First-principles data

formula	symmetry	system	theory	remark	result	lab value
PtRuCuAl$_{3}$	Pmm2	-	DFT-PBEsol	-	speed of sound (longitudinal, polycrystalline) 5.073 km/s; transverse elastic wave velocity in the polycrystal 2.280 km/s; Debye temperature from elastic constants 303.9 K	-
TaRu$_{5}$	Cmmm	-	r²SCAN+rVV10	-	formation enthalpy -0.10 eV/atom	-
AlO	Immm	-	DFT-HSE06	-	average volume per atom 12.5 Å^3/atom	-
alpha-GeTe	R3m	+1% uniaxial strain along [1-100], other dimensions held	DFT-HSE06	-	calculated lowest direct bandgap 1.044 eV; ΔE vs. the undeformed cell 0.794 meV/atom; uniaxial stress (+ tensile, − compressive) 0.921 GPa	-
NaCl-type LaO	-	(001) in-plane biaxial strain of -1.5%	DFT-PBEsol	-	intrinsic resistivity at 300 K 14.1 uOhm cm	unstrained LaO (NaCl type, Fm-3m): resistivity = 270 μΩ cm (300 K)
Ni2AuSn	I4/mmm	-	PBEsol+DMFT	-	largest paramagnetic-state d-shell local moment at long times 0.080 μ_B; largest unscreened (instantaneous) d-shell local moment 0.960 μ_B; mass enhancement factor 1.386	-
Cs$_{3}$TeO$_{3}$F$_{3}$	R3	-	DFT-r2SCAN	without LO-TO splitting	highest optical phonon frequency at Γ 770 1/cm	-
Ba2SrCdS4	Cmmm	-	DFT-PBEsol	-	lowest optical phonon frequency at Γ (imaginary shown as negative) -59.70 1/cm	-